Computed values

With r2SCAN meta-GGA, we obtain for cleavage on the (100) plane of IrSi (Pnma) (MnP-type structure, axes b < a < c, cut between atomic planes 0.76 Å apart, with Si outermost on both sides) an unrelaxed separation energy at an opening displacement of 0.15 Å of 0.201 J m-2, an unrelaxed separation energy at an opening displacement of 0.3 Å of 0.680 J m-2, an unrelaxed separation energy at an opening displacement of 0.45 Å of 1.297 J m-2, an unrelaxed separation energy at an opening displacement of 0.54 Å of 1.692 J m-2, an unrelaxed separation energy at an opening displacement of 0.6 Å of 1.957 J m-2 and an unrelaxed separation energy at an opening displacement of 0.8 Å of 2.796 J m-2. With r2SCAN meta-GGA, we obtain for a Ga atom (bonded to 4 O; 3.16 Å from the defect) at an O vacancy holding one H (charge -1; as H on metal; the missing O was bonded to 3 Ga; nearest metals Ga at 1.5 Å, Ga at 1.8 Å, Ga at 2.2 Å, Ga at 3.3 Å and Ga at 3.4 Å) in amorphous-phase Ga$_2$O$_3$ (remark: not checked against measurements; a learned potential made the glass; metals trap two of the electrons; without the cell's charged background, about 0.2 eV higher per unit of positive charge; with the core hole its sign may differ) an initial-state Ga 1s core-level shift (CLS) from the mean Ga binding energy in the defect-free film of 0.08 eV and a Ga 1s binding energy shift in the initial-state approximation, relative to the same atom without the defect of 0.01 eV. With r2SCAN+rVV10, we obtain for the reaction O-Ni(iPr-amd)* + H2S → O-Ni(SH)* + HiPr-amd (co-reactant's ligand exchange; following O-H* + Ni(iPr-amd)2 → O-Ni(iPr-amd)* + HiPr-amd; the grafted Ni is bonded to one O and one OH of the surface; iPr-amd = N,N'-diisopropylacetamidinato) on low-cristobalite SiO$_2$(101) with 4.9 single silanol groups per square nanometre (1.63 nm² cell) (remark: not checked against measurements; the reference surface isn't in its lowest form; the reference surface relaxed to a lower form) an adsorption energy before reaction, E(adsorbed) − E(separated) of -0.66 eV, an energy change on going from the separated reactants to the separated products of 0.38 eV, a reaction energy excluding product desorption (separated reactants to adsorbed products) of -0.77 eV and a desorption energy of the gas-phase product of 1.15 eV. With harmonic transition-state theory on optB88-vdW//rev-vdW-DF2, we obtain for the reaction Al(CH$_3$)I$_2$* → AlI$_2$* + CH$_3$* on Al/Cu-terminated η2-CuAl(001) (axes b < c < a) (remark: the same calculation in rev-vdW-DF2 missed its lab check on barriers) a log₁₀ of the forward rate constant k$_f$ (s⁻¹) at 200 °C of 6.1, a log₁₀ of the forward rate constant k$_f$ (s⁻¹) at 300 °C of 7.2, a log₁₀ of the forward rate constant k$_f$ (s⁻¹) at 400 °C of 8.0, a log10 of the reverse reaction rate per site in s⁻¹ at unit coverages and 300 °C of 8.6 and a common logarithm of the reaction probability per molecule striking the surface from the gas at 300 °C of 0.0. Calculations on an ordered monolayer of the thiol C7H8S (R-SH → RS* + ½ H2, R = benzyl) on bare Ir(111) (3.93 molecules per nm², 2 per cell) with rev-vdW-DF2 (remark: not checked against measurements; a thicker slab probably binds a little more strongly) yield a per-molecule reaction energy ΔE$_r$ (from the uncoated surface and gaseous reactant, ΔE$_r$ < 0 favorable) of -2.16 eV and an areal reaction energy ΔE/A (uncoated surface and gas as reference, ΔE < 0 favorable) of -8.5 eV/nm². Calculations on Ba on Hf's site next to W on Hf's site in monoclinic HfO2 (P21/c) (charge -1, spin 1/2, about C1 symmetry, nucleus: Hf with 7 O at 2.04 to 2.30 Å, 3.4 Å from the atom with the most spin) with DD-PBE0 on HSE06 geometries (remark: hardly checked against measurements for such a metal; the isotropic part lacks core polarization) yield a Hf-177 isotropic HFCC of 26.2 MHz and a ¹⁷⁷Hf anisotropic hyperfine parameter b (A∥ = a + 2b) of 1.08 MHz. Calculations on the band of the bend of NH bonded to Ru and Si (mixed with the bend of CH bonded to two C and Ru; the higher in wavenumber of 2 such; one mode per cell) at the reacting site after the step N-H* + Ru(EtCp)(dmpd) → N-Ru(EtCp)* + Hdmpd (dmpd = 2,4-dimethylpentadienyl) on β-Si3N4(0001) with 6.0 NH2 and 6.0 NH per nm² (1.5 nm² cell) with rev-vdW-DF2 (remark: not checked against measurements; the product may have lower forms) yield an IR intensity per cell with the field normal to the surface of 38 km/mol. Calculations on a Mn-for-Ge substitution in tetragonal germanium(IV) oxide (net spin 3 μB at charge 0 and 4 μB at charge -1) with HISS (remark: such values missed their lab check) yield a lattice relaxation energy in charge state 0, starting from the relaxed structure of charge state -1 of 1.20 eV, a Huang–Rhys factor S for relaxation in charge state 0 from the geometry of charge state -1 of 17, an effective mode energy in charge state 0, one-dimensional 0/-1 configuration coordinate of 66 meV, a lattice relaxation energy in charge state -1, starting from the relaxed structure of charge state 0 of 1.31 eV, a Huang–Rhys factor S for relaxation in charge state -1 from the geometry of charge state 0 of 18 and an effective mode energy in charge state -1, one-dimensional 0/-1 configuration coordinate of 67 meV. Calculations on a Se-for-O substitution in monoclinic zirconium(IV) oxide (P2$_1$/c, monoclinic) (charge -1, spin 1/2, on the O site with 3 Zr at a mean 2.09 Å, about C1 symmetry, nucleus: Zr with 6 O at 2.14 to 2.27 Å and 1 Se at 2.49 Å, with the most spin) with r2SCAN on HSE06 geometries (remark: not checked against measurements) yield an e²qQ/h (⁹¹Zr) of -25.4 MHz. With HSE06 ΔSCF on r2SCAN+rVV10 geometries, we obtain for a Cl atom (in Cl3Hf; bonded to Hf; one of 3 alike) of reacted HfCl4 (split into Cl3Hf (on F) and Cl (on Al)) on fluorinated α-phase Al$_2$O$_3$(1$\bar{1}$02) with terminal F at 8.2 nm⁻² and bridging F at 8.2 nm⁻² (coverage 0.82 per nm²) (remark: its lab check passed, but had no case like this; the surface is metastable, as it has a lower form; other products may be lower) a Cl 2p3/2 binding energy (referenced to the vacuum level of the adsorbate-free surface, calibrated to one measured line) of 207.52 eV. With binary-encounter-Bethe (BEB) theory on G0W0 levels//ωB97X-D3(BJ), we obtain for gaseous MoOCl3 (name: trichlorooxomolybdenum) (remark: not checked against measurements) a total electron-impact ionization cross section at 10 eV of 0.0492 Å², a total electron-impact ionization cross section at 12 eV of 0.185 Å², a total electron-impact ionization cross section at 15 eV of 1.81 Å², a total electron-impact ionization cross section at 20 eV of 5.66 Å², a total electron-impact ionization cross section at 30 eV of 10.7 Å² and a total electron-impact ionization cross section at 50 eV of 14.8 Å². Calculations on atomic H adsorbed on Ru/Si-terminated CsCl-type RuSi(110) precovered with 12.3 H per nm² (0.97 nm² cell) with rev-vdW-DF2 (remark: this method missed its lab check on clean surfaces) yield an E$_{form}$ (ref. H$_2$(g)) of -0.04 eV and an E$_{ads}$ − E$_{ads}$(clean surface), positive if weaker of 0.19 eV. With HSE06 hybrid DFT, we obtain for the complex formed by a Mg vacancy and a Na-for-Mg substitution in rock-salt magnesium monoxide (charge -1, spin 1, about C2v symmetry, nucleus: Na with 6 O at 2.21 to 2.25 Å, part of the defect, 2.25 Å from the atom with the most spin) a ²³Na quadrupolar coupling constant C$_Q$ of -2.19 MHz, an asymmetry parameter η of 0.50, a N↑ − N↓ in the atom's Voronoi cell of -0.001 electrons, an integrated s spin density inside the atomic PAW sphere of -0.001 electrons and a p contribution to the site's PAW-sphere spin magnetisation of -0.001 electrons. Calculations on an In atom (neighbours O at 2.08, 2.10 and 2.24 Å; H at 1.68 Å; nearest metal In at 3.37 Å; 1.68 Å from the defect) at an O vacancy with one H 2.4 Å away (charge 0; as H on metal; the missing O was bonded to 2 In and 1 Zn; the metals nearest to the vacant site are In at 1.9 Å, In at 2.3 Å, Zn at 2.4 Å, In at 3.2 Å and Zn at 3.3 Å) in low-density amorphous InGaZnO$_4$ (5.53 g/cm³) with HSE06 on r2SCAN geometries (remark: not checked against measurements; a learned potential made the glass; this method's Ga and In couplings were 30 to 70% too small in two measured radicals; the isotropic part lacks core polarization; this form is never the stable one in HSE06) yield an A$_{iso}$(¹¹⁵In) of -158 MHz, a ¹¹⁵In hyperfine interaction along the principal axis of weakest coupling of -147 MHz, a ¹¹⁵In hyperfine coupling tensor principal component (intermediate in magnitude) of -162 MHz and a principal ¹¹⁵In hyperfine coupling constant of greatest magnitude of -167 MHz. Calculations on N migration by the vacancy mechanism in ZrSiO4 (I41/amd) (path: the lowest for long-range travel, on O's site, paired with a vacancy of O, charge -1) with r2SCAN meta-GGA (remark: not checked against measurements) yield a diffusion barrier of 3.73 eV. With rev-vdW-DF2, we obtain for HCOOH* → CHOH* + O* on Ru(0001) at a MeCp precoverage of 1.9 nm⁻² (1.59 nm² cell) (remark: this method missed its lab check on clean surfaces' barriers; any barrier to entering the layer is left out) a transition-state energy referenced to the vapour-phase reactant of -0.09 eV. With ωB97X-D3(BJ), we obtain for the pre-reaction complex of the gas-phase protolysis NbH$_3$F$_2$ + H$_2$ → NbH$_4$F + HF (singlet) a d(Nb–F) for the bond broken by the reaction of 1.85 angstrom, a Mayer bond order of the Nb–F bond broken in the reaction of 0.96, a scissile H–H bond distance of 0.77 angstrom, a Mayer bond index of the scissile H–H bond of 0.89, a d(Nb–H) for the bond formed by the reaction of 2.45 angstrom and a Mayer bond order (MBO) of the Nb–H bond created during the reaction of 0.10. Calculations on a free-standing wire, 0.97 nm across and running along [2$\bar{1}$$\bar{1}$0], of vanadium disilicide (P6$_2$22, hexagonal) (27 atoms per repeat, as V9Si18) with r2SCAN meta-GGA (remark: this method missed its lab check on elements' work functions; partly reconstructed from the ideal cut; magnetic here, unlike the bulk, perhaps spuriously) yield an electron work function of 4.47 eV. With r2SCAN ΔSCF on HSE06 geometries, we obtain for an N atom (bonded to 3 Si at 1.77 to 1.81 Å; 4.6 Å from the defect's centre; 5.2 Å into the amorphous Si3N4 from the other interface) at an N vacancy (charge 0; spin moment 1 μB; 6.2 Å into the amorphous Si3N4 from the interface) in a stack of SiO$_2$ film on Si$_3$N$_4$ (remark: atoms' shifts narrowly missed their lab check; one small model of the interface; the mean of any spin-split line) a N 1s chemical shift from the average binding energy in the bulk-like region of the amorphous Si$_3$N$_4$ in the absence of the defect of 0.49 eV. Calculations on the recoil ejection of Cl from the surface of pristine Si(100) in the p(2×2) buckled-dimer reconstruction after an uptake of 6.8 HCl nm⁻² (kick along the outward normal to the Cl atom, which has 1 Cl-Si bond to the surface and is outermost, 1.18 nm² cell at 0 K, one trajectory after a recoil of 4.811 eV, the departing fragment being the kicked atoms with any ligands that hung on them, less any that have broken away) with r2SCAN molecular dynamics yield a surface-ward force on the departing fragment at 10.19 fs of 1.93 eV/Å, a surface-ward force on the departing fragment at 22.07 fs of 2.47 eV/Å, a surface-ward force on the departing fragment at 35.23 fs of 2.61 eV/Å, a surface-ward force on the departing fragment at 57.23 fs of 2.76 eV/Å, a surface-ward force on the departing fragment at 116.63 fs of 1.38 eV/Å and a surface-ward force on the departing fragment at 233.23 fs of -0.05 eV/Å. Calculations on a Pb-for-In substitution in bixbyite diindium trioxide (C2-symmetric In site, charge +1, no free-carrier scattering, 1e20 defects/cm³) with r2SCAN + T-matrix and Boltzmann transport (remark: this method missed its lab check on dopants that give free carriers; the defect's scattering is probably a little low) yield a 300 K lattice thermal conductivity with phonon MFPs boundary-limited to 20 nm of 3.60 W/m-K, a 300 K lattice thermal conductivity with phonon MFPs boundary-limited to 100 nm of 5.91 W/m-K and a 300 K lattice thermal conductivity with phonon MFPs boundary-limited to 1000 nm of 9.85 W/m-K. Calculations on the reaction C2* → 2 C* on Al/Co-terminated CoAl(110) precovered with 14.3 Al per nm² (0.91 nm² cell) with r2SCAN+rVV10//rev-vdW-DF2 (remark: the same calculation in rev-vdW-DF2 missed its lab check on clean surfaces' barriers; the barrier may be too high, as the path starts above the reactants' lowest state; the surface itself rearranges; the slab's lower magnetic state isn't used) yield an E$_{TS}$(covered) − E$_{TS}$(clean), both relative to the gas phase of 0.46 eV. With r2SCAN+rVV10, we obtain for the reaction Zn(C2H5)2(g) → ZnC2H5* + C2H5* (dissociative adsorption; ZnC2H5 goes to the P atom and C2H5 to the In atom) at two bonded surface atoms (bare In and bare P) on bare (110) face of InP (1.47 nm² cell) a length of the newly formed Zn–P bond in the product of 2.23 angstrom and a length of the newly formed C–In bond in the product of 2.19 angstrom. With r2SCAN meta-GGA, we obtain for Mn diffusion along the Σ5(210)[001] STGB in fcc Rh (remark: this method missed its lab check) an E$_{segr}$ vs the solute in its ground-state site in bulk Rh (<0 = bound) of -0.08 eV.